MgCd2SeSTe (Cm) was studied in OFR2 (remark: doubtful: it includes the strain energy of another functional's geometry), where its enthalpy of mixing ΔH_mix from the Imm2 end members MgCd₂S₂Te and MgCd₂Se₂Te equals 0.895 meV/atom.